First-principles data

ordered Ga<sub>0.875</sub>Al<sub>0.125</sub>Se (#156) by r²SCAN+D3(BJ) -> lattice parameter a 3.752 Å, length of lattice vector c 32.27 Å, density 4.841 g/cc, nearest-neighbor distance averaged over all atoms 2.445 Å
Na<sub>3</sub>TaO<sub>4</sub> (#12) by r²SCAN+D3(BJ)-ATM -> mean clamped-ion dielectric constant 3.330, long-wavelength refractive index n<sub>∞</sub> averaged over polarisation directions 1.825
ordered Sc<sub>0.625</sub>Ga<sub>0.375</sub>N (#166) by r2SCAN -> harmonic mean of the directional hole effective masses 0.674 m_e
YGaAl2N4 (Pmm2), +2.4% uniaxial strain along [010] by MACE-MPA-0+D3(BJ) (machine-learned potential) -> cell volume per atom 12.4 Å3/atom